1. rhombohedral Pb4SnTe5 in R-3m, No. 166, biaxially strained by -1% in the (0001) plane: PBEsol lowest ω_opt(Γ) (< 0 if imaginary) 33.33 1/cm
2. monoclinic K4Pt2S2TeSe in Cm, No. 8: r²SCAN lowest ω_opt(Γ) (< 0 if imaginary) 57.06 1/cm
3. Ca2BN2Cl in R-3m: r²SCAN lowest ω_opt(Γ) (< 0 if imaginary) 79.76 1/cm, average κ_L at 300 K 8.847 W m-1 K-1, phonon thermal conductivity perpendicular to the c-axis at 300 K 10.32 W m-1 K-1, c-axis κ_lat at 300 K 5.905 W m-1 K-1, isotropic average of the lattice thermal conductivity tensor at 300 K in the absence of isotopic disorder 9.218 W m-1 K-1
4. monoclinic Ba2SnI6 in C2/m, No. 12, with the lattice vectors of Sr2SnI6: r²SCAN+rVV10 lowest ω_opt(Γ) (< 0 if imaginary) 27.06 1/cm
5. monoclinic LuNbS4 in C2/c, No. 15: PBEsol lowest ω_opt(Γ) (< 0 if imaginary) 69.11 1/cm
6. triclinic ZnTaVO6 in P1, No. 1, biaxially strained by +1% in the (001) plane: PBEsol lowest ω_opt(Γ) (< 0 if imaginary) 61.98 1/cm, mean high-frequency relative permittivity 3.986, isotropically averaged refractive index n(λ → ∞) 1.997
7. HfSi2 in P6222: HISS lowest ω_opt(Γ) (< 0 if imaginary) 107.4 1/cm
8. Ti2S in P63/mmc: GFN1-xTB (tight binding) lowest ω_opt(Γ) (< 0 if imaginary) 116.5 1/cm
9. TiMo2TaSi4 in Pmm2, +3% uniaxial strain along [010], other dimensions held: PBEsol lowest ω_opt(Γ) (< 0 if imaginary) 100.2 1/cm
10. rhombohedral ScTl2InCl6 in R3, No. 146, uniaxial strain ε = -3% along [1-100]: PBEsol lowest ω_opt(Γ) (< 0 if imaginary) 32.29 1/cm, mean high-frequency relative permittivity 4.090, isotropically averaged refractive index n(λ → ∞) 2.022
11. tetragonal LaSeF in P4/nmm, No. 129, with the lattice vectors of YSeF: r²SCAN lowest ω_opt(Γ) (< 0 if imaginary) 96.91 1/cm
12. tetragonal LiLa2CuO2S2 in P-4m2, No. 115: PBEsol lowest ω_opt(Γ) (< 0 if imaginary) 74.00 1/cm, mean high-frequency relative permittivity 6.555, isotropically averaged refractive index n(λ → ∞) 2.560, birefringence n_∥ − n_⊥ relative to the optic axis -0.133
13. trigonal Ag2RhO2F in P-3m1, No. 164: PBEsol lowest ω_opt(Γ) (< 0 if imaginary) -52.09 1/cm
14. rhombohedral CdNiC2O6 in R-3, No. 148, biaxially strained by +1% in the (0001) plane: SevenNet-0 (machine-learned potential) lowest ω_opt(Γ) (< 0 if imaginary) 118.5 1/cm
15. tetragonal Na2Ba2BiSb in P-4m2, No. 115: r²SCAN lowest ω_opt(Γ) (< 0 if imaginary) 26.46 1/cm
16. InZn3GaSe6 in R3m: PET-OMAD-S+D3(BJ) (machine-learned potential) lowest ω_opt(Γ) (< 0 if imaginary) 21.25 1/cm